DFT results

Compound	Functional	Energy relative to the initial configuration [eV]
Si: silicon with 3 Cu added and 1 Si removed, in charge state +1, structure 04a200	PBEsol	-0.55